Q: What does GGA-PBE give for the (001) face of rock-salt InN in Fm-3m, cubic (t_film = 20.9 Å)?
A: The work function is 4.2 eV.

Q: What does GGA-PBE give for the (001) surface of TiAu4 in I4/m (4.0 Å film)?
A: The work function is 4.7 eV.

Q: What does PBE+D3 give for the (100) surface of Ag2CuIn in I-4m2 (8.1 Å film) (remark: doubtful)?
A: The density of states N(E) averaged over approximately EF ± 0.2 eV is 0.318 states/eV per atom.

Q: What does PW91 give for Al_i^{0} in Al3GaB2N6 in Cm, monoclinic (36-atom supercell)?
A: The net spin magnetisation per cell is 1 Bohr magnetons and the maximum local spin moment is 0.078 Bohr magnetons.